DFT results

V4N3 in I4/mmm
functional: HISS
V/N: 9.0 Å3/atom

monoclinic Ba2MgIn3 in Cm, no. 8, (001) plane strained biaxially by +0.75%
functional: DFT-HSE06
calculated band gap: 0.00 eV

YScIn2N4 in I4/mmm, at 8 GPa
functional: DSH+SOC
calculated band gap: 1.24 eV

tetragonal Ti2Si in I4/mcm, no. 140
functional: PET-OMat-S (machine-learned potential)
V/N: 15.6 Å3/atom